Computed values

Y$_2$GeI$_2$ [R3m] / HSE06 / calculated energy gap: 0.43 eV
SrMgPt [Pnma] / r2SCAN / net spin moment: 0.00 μB/atom
Pd2SBr2 [I41/amd] / PBEsol / heat of formation: -0.34 eV/atom
Pb$_2$SeCl$_2$ [P-3m1] / HSE06 / calculated energy gap: 2.19 eV
In2O3: In2O3 with 2 Sn added and 3 In removed, in charge state −1, structure 4584dd / r2SCAN / total energy change from the initial state: -0.44 eV
CsCaAl$_4$Ge$_4$ [P4/mmm] / PBE / atomic volume: 24.3 A^3/atom
Cs$_3$NbO$_4$ [P2$_1$/m], interstitial oxygen / r2SCAN / binding energy (BE) of one additional O atom: -0.06 eV / change in cell volume induced by one extra oxygen atom: 3.4 Å3 / net cell magnetic moment change ΔM for one added O atom: 0.00 μB
LiPbIO$_6$ [P312] / r2SCAN+rVV10 / heat of formation: -0.84 eV/atom
CaPd$_6$Cd [Pmma], hydrogen interstitial / r2SCAN / binding energy (BE) of one additional H atom: 0.55 eV / change in cell volume induced by one extra hydrogen atom: 2.2 Å3 / net cell magnetic moment change ΔM for one added H atom: 0.00 μB
TmAgSe2 [P212121] / HSE06 (remark: 4f levels left out) / calculated energy gap: 2.02 eV
HoOF (holmium oxyfluoride) [R-3m] / PBEsol / ΔE(f → empty bands) in the Hubbard-I limit: 7.2 eV
Na$_3$MgSbSe [P4/nmm] / r2SCAN+rVV10 / heat of formation: -0.94 eV/atom